DFT (r2SCAN) gives CdTlCsF6 (Imma) a 5p-projected electron count per Cs site in the occupied bands of 6.0, an occupied Cs 5p band centre relative to the VBM of -5.82 eV, a 6s-projected electron count per Tl site in the occupied bands of 0.6, an occupied Tl 6s band centre relative to the VBM of -5.41 eV, a 6p-projected electron count per Tl site in the occupied bands of 0.5 and an occupied Tl 6p band centre relative to the VBM of -3.18 eV.
DFT (r2SCAN) gives IrRhMgO$_6$ (P$\bar{3}$1c, #163) a net magnetization of 0.34 T and a spin polarization ratio at the Fermi level of 20 %.
r²SCAN+U gives V$_5$CrO$_{12}$ (C2, #5) an average spin moment per Cr atom including induced moments of 3 Bohr magnetons.
DFT (r2SCAN) predicts that Zn$_2$Au$_2$Ba$_3$ (Immm, #71) has an ε$_2$^inter(3 eV) of 3.6 and an ε$_2$^inter(5 eV) of 5.7.